First-principles data

With HSE06, we obtain for the V$_\text{O}$-Ta$_\text{Hf}$ associate in ordered Hf$_{0.5}$Zr$_{0.5}$O$_2$ (Pc) (polar orthorhombic phase, Hf and Zr in alternate (001) planes, charge 0, spin 1/2, on the O site with 2 Hf and 2 Zr at a mean 2.19 Å, about C1 symmetry, nucleus: Hf with 6 O at 2.02 to 2.23 Å, 3.52 Å from the atom with the most spin) (remark: hardly checked against measurements for such a metal; the isotropic part lacks core polarization) a ¹⁷⁷Hf HFC principal value A$_{ii}$ (lowest in magnitude) of -7.11 MHz, a ¹⁷⁷Hf A-tensor eigenvalue of intermediate magnitude of -8.49 MHz and a ¹⁷⁷Hf A-tensor eigenvalue of largest magnitude of -8.77 MHz.
Calculations on the F$_\text{i}$-Nb$_\text{Hf}$ associate in monoclinic HfO$_2$ (charge -2, spin 1, about C1 symmetry, nucleus: Hf with 7 O at 2.01 to 2.27 Å, 3.37 Å from the atom with the most spin) with HSE06 (remark: hardly checked against measurements for such a metal; the isotropic part lacks core polarization) yield a ¹⁷⁷Hf HFC principal value A$_{ii}$ (lowest in magnitude) of 6.46 MHz, a ¹⁷⁷Hf A-tensor eigenvalue of intermediate magnitude of 6.90 MHz and a ¹⁷⁷Hf A-tensor eigenvalue of largest magnitude of 6.98 MHz.
With HSE06, we obtain for the Si$_\text{Hf}$-Si$_\text{Hf}$ associate in HfSiO$_4$ (I4$_1$/amd) (charge +3, spin 3/2, about C1 symmetry, nucleus: Hf with 8 O at 2.04 to 2.33 Å, 4.05 Å from the atom with the most spin) (remark: the isotropic part lacks core polarization) a ¹⁷⁷Hf HFC principal value A$_{ii}$ (lowest in magnitude) of -8.98 MHz, a ¹⁷⁷Hf A-tensor eigenvalue of intermediate magnitude of -9.42 MHz and a ¹⁷⁷Hf A-tensor eigenvalue of largest magnitude of -9.89 MHz.